Simulation summary

According to HSE06, interstitial H in non-crystalline In-W oxide of metal ratio In:W = 14:1 (mean value over the sites) (remark: a learned potential made the glass; not checked against measurements) has a minimum single-hop proton migration barrier to another O, q = +1 of 0.60 eV. At the HSE06 (relaxed in HSE06) level, interstitial H in amorphous In-Ga-Sn-O with an In:Ga:Sn atomic ratio of 1:1:1 (mean value over the sites) (remark: a learned potential made the glass; not checked against measurements) shows a minimum single-hop proton migration barrier to another O, q = +1 of 0.80 eV. At the HISS level, an O vacancy holding one H in amorphous In-W oxide (In:W = 5:1) (mean over sites) (remark: a learned potential made the glass; not checked against measurements; in r2SCAN it would probably ionise first at some sites) shows a lowest activation energy for one-step transfer of H from metal to oxygen forming OH, charge +1 of 1.34 eV and a ΔE‡ of the lowest-barrier H hop among metals, defect charge +1 of 1.35 eV. According to DD-PBE0, one Cl atom replacing one O atom in amorphous Ga-Zn oxide (Ga:Zn atomic ratio 5:1) (mean value over the sites) (remark: a learned potential made the glass; not checked against measurements; a lower hop is often missed; one hop doesn't show how mobile it is) has a lowest barrier to a single site-to-site hop of Cl, q = +1 of 1.65 eV. According to HSE06, interstitial H in amorphous In-Si-Zn oxide (In:Si:Zn = 3:1:2) (mean over 8 sites with 1 In + 1 Zn around the site) (remark: a learned potential made the glass; not checked against measurements; in r2SCAN it would probably ionise first at some sites) has a ΔE‡ of the lowest-barrier H hop among metals, defect charge -1 of 0.86 eV. According to HSE06 (relaxed in HSE06), interstitial O in amorphous Ga-Zn oxide (Ga:Zn = 2:1) (mean over sites) (remark: a learned potential made the glass; not checked against measurements; it may sooner change its charge at most sites; a lower hop is often missed) has a lowest single-hop barrier (charge 0, the O-O bond passes to another pair of O) of 1.39 eV. According to HSE06 (relaxed in HSE06), interstitial F in amorphous In-Ga-Zn oxide (In:Ga:Zn = 3:2:1) (mean over sites) (remark: a learned potential made the glass; not checked against measurements; a lower hop is often missed; one hop doesn't show how mobile it is) has a lowest barrier to a single site-to-site hop of F, q = -1 of 0.97 eV. According to HSE06 (relaxed in HSE06), interstitial O in amorphous In-Ga-Zn-O with an In:Ga:Zn atomic ratio of 1:3:6 (mean value over the sites) (remark: a learned potential made the glass; not checked against measurements; it may sooner change its charge at most sites; a lower hop is often missed) has a lowest single-hop barrier (charge 0, the O-O bond passes to another pair of O) of 1.43 eV. According to DD-PBE0, one F atom replacing one O atom in amorphous In-Zn oxide (In:Zn atomic ratio 1:3) (mean value over the sites) (remark: a learned potential made the glass; not checked against measurements; a lower hop is often missed; one hop doesn't show how mobile it is) has a lowest barrier to a single site-to-site hop of F, q = +1 of 1.62 eV. At the HSE06 level, interstitial F in amorphous In-Ga-Zn-O with an In:Ga:Zn atomic ratio of 1:3:2 (mean value over the sites) (remark: a learned potential made the glass; not checked against measurements; a lower hop is often missed; one hop doesn't show how mobile it is) shows a lowest barrier to a single site-to-site hop of F, q = -1 of 1.13 eV. According to HISS, one Cl atom replacing one O atom in amorphous In-Ga oxide (In:Ga atomic ratio 1:1) (mean value over the sites) (remark: a learned potential made the glass; not checked against measurements; a lower hop is often missed; one hop doesn't show how mobile it is) has a lowest barrier to a single site-to-site hop of Cl, q = +1 of 2.03 eV. At the r2SCAN level, interstitial F in amorphous In-Ga-Zn-O with an In:Ga:Zn atomic ratio of 1:1:4 (mean value over the sites) (remark: a learned potential made the glass; not checked against measurements; a lower hop is often missed; one hop doesn't show how mobile it is) shows a lowest barrier to a single site-to-site hop of F, q = -1 of 0.79 eV. At the HISS level, Cl on O's site in amorphous In-Ga-Zn oxide (In:Ga:Zn = 2:3:1) (mean over sites) (remark: a learned potential made the glass; not checked against measurements; a lower hop is often missed; one hop doesn't show how mobile it is; the sites that gave a value needn't be typical) shows a lowest barrier to a single site-to-site hop of Cl, q = +1 of 1.39 eV. According to HSE06, one F atom replacing one O atom in amorphous In-Ga oxide (In:Ga atomic ratio 2:1) (mean value over the sites) (remark: a learned potential made the glass; not checked against measurements; a lower hop is often missed; one hop doesn't show how mobile it is; the sites that gave a value needn't be typical) has a lowest barrier to a single site-to-site hop of F, q = +1 of 1.41 eV. At the DD-PBE0 level, an interstitial N2 molecule in amorphous In-Zn oxide (In:Zn = 2:1) (mean over sites beside voids) (remark: a learned potential made the glass; not checked against measurements; a lower hop is often missed; one hop doesn't show how mobile it is) shows a lowest single-hop migration barrier of N₂ in charge state 0 of 1.28 eV. At the HSE06 (relaxed in HSE06) level, interstitial H in non-crystalline Sn-Zn oxide of metal ratio Sn:Zn = 2:1 (mean value over the sites) (remark: a learned potential made the glass; not checked against measurements; in r2SCAN it would probably ionise first at most sites; a larger cell would probably lower r2SCAN's barrier at some sites) shows a ΔE‡ of the lowest-barrier H hop among metals, defect charge -1 of 0.83 eV.